First-principles data

rhombohedral RbTaF6 (rubidium hexafluorotantalate) [R-3, rhombohedral] by r²SCAN => electron mass (in the ab plane) 15 m_e, electron mass (along c) 16 m_e
RbErSeS [R3m] by r²SCAN+rVV10 => nearest neighbours (Er–S) 2.75 Å, nearest neighbours (Er–Se) 2.84 Å, nearest neighbours (Rb–S) 3.31 Å